Calculated properties

Crystal & Symmetry & System & Method & Remark & EA (semi-local DFT) [eV] & Semilocal ionization energy [eV] & measured \\
\hline
Na₂Mo₃Te₃O₁₆ & C2 & (001) face & r2SCAN+rVV10 & - & 3.90 & 6.57 & - \\
Cd₂MnO₄ (cadmium manganese oxide) & Pbam & (101) face & r2SCAN+rVV10 & - & 3.92 & 5.45 & - \\
ZnTc₂O₈ (zinc pertechnetate) & P3̄m1 & (0001) face & r2SCAN+rVV10 & - & 5.52 & 9.04 & - \\
hexagonal cadmium(II) selenide & - & (101̄0) face & r2SCAN meta-GGA & - & 4.91 & 6.01 & CdSe (hexagonal, P63mc): electron affinity 4.95 eV; CdSe (wurtzite, P63mc): ionisation energy 6.62 eV (photothreshold) \\
PdHfF₆ (palladium hafnium fluoride) & R3̄ & (011̄2) face & r2SCAN+rVV10 & - & 5.86 & 8.44 & - \\
Li₂CdSiSe₄ & I4̄ & (100) face & r2SCAN+rVV10 & about 1.0 eV more on a face of like energy; a learned potential puts a cut that couldn't be used 0.10 J/m² lower & 3.00 & 5.96 & - \\
perovskite InCrO₃ & - & (121) face & r2SCAN+rVV10 & - & 4.33 & 5.94 & - \\
pyrochlore Y2Ge2O7 & Fd-3m & (211) surface & r2SCAN+rVV10 & - & 2.73 & 6.90 & - \\
YCuTe₂ (yttrium copper telluride) & P2/m & (100) face & r2SCAN+rVV10 & - & 4.72 & 5.06 & - \\
MgAl2GeN4 & Pmn21 & (010) surface & r2SCAN meta-GGA & about 0.4 eV less on a face of like energy & 1.76 & 5.84 & - \\
Os2Si3 & P-4c2 & (112) surface & r2SCAN+rVV10 & a learned potential puts a cut that couldn't be used 0.25 J/m² lower; the crystal distorts in a learned potential & 4.46 & 5.30 & - \\
cubic SrZrO3 & Pm-3m & (100) surface & r2SCAN+rVV10 & about 1.3 eV more on a face of like energy; the crystal distorts in a learned potential & 1.00 & 4.90 & - \\
Zn₂SnS₄ (zinc tin sulfide) & I4̄2m & (101) face & r2SCAN+rVV10 & - & 4.49 & 6.62 & - \\
TlNdTe₄ (thallium neodymium telluride) & P4/nbm & (001) face & r2SCAN+rVV10 & 4f levels left out & 3.46 & 3.74 & - \\
Rb₂MnF₄ (dirubidium manganese tetrafluoride) & I4/mmm & (001) face & r2SCAN+U+rVV10 & - & 0.06 & 3.90 & - \\
Li2MgGeTe4 & I-4 & (100) surface & r2SCAN+rVV10 & - & 4.10 & 5.48 & - \\
LiInTe₂ (lithium indium ditelluride) & I4̄2d & (110) face & r2SCAN+rVV10 & - & 3.69 & 5.78 & - \\
BaCu₂SnSe₄ (barium copper tin selenide) & Ama2 & (100) face & r2SCAN meta-GGA & about 0.9 eV more on a face of like energy & 2.98 & 3.81 & - \\
K₂MgZnF₆ (potassium magnesium zinc fluoride) & P4/mmm & (001) face & r2SCAN+rVV10 & from the mean of two faces 1.3 eV apart & 0.60 & 6.53 & - \\
Dy₃BiO₃ (dysprosium bismuth oxide) & C2/m & (312̄) face & r2SCAN meta-GGA & 4f levels left out & 2.89 & 3.34 & - \\
Ag₂Al₂Te₃S & C2 & (110) face & r2SCAN+rVV10 & - & 3.71 & 5.50 & - \\
BaBPO5 & P3221 & (10-10) surface & r2SCAN meta-GGA & - & 0.77 & 7.17 & - \\
SrPbBi₂TiNb₂O₁₂ & I4mm & (101) face & r2SCAN+rVV10 & - & 3.81 & 5.43 & - \\
Zn₅TeSe₄ & I4̄m2 & (100) face & r2SCAN+rVV10 & - & 4.07 & 5.64 & - \\